Simulation summary

* AlMe2(OiPr) adsorbed on hydroxylated monoclinic HfO2(-111), with 2.3 terminal OH and 2.3 bridging OH per nm², coverage 0.76 per nm², intact: r²SCAN+rVV10 largest change in C-O bond length on adsorption 0.041 Å
* (3-aminopropyl)triethoxysilane adsorbed on bare RuO2(110), coverage 0.85 per nm², intact: r²SCAN+rVV10 (remark: the slab's magnetism is unchecked; the slab's magnetism is probably much exaggerated; at best metastable, as a reacted form is lower in r2SCAN+rVV10) largest change in C-O bond length on adsorption 0.048 Å, largest change in C-N bond length on adsorption 0.024 Å